{"compound": "overall deposition reaction Ir(CH2CHCH2)3(g) + 3 HCHO(g) → Ir(s) + 3 CH2CCH2(g) + 3 CO(g) + 9/2 H2(g)", "method": "ωB97M(2) with measured sublimation enthalpies", "remark": "the same calculation in ωB97M-V missed its lab check", "ΔH(298 K) of reaction [eV]": 4.23}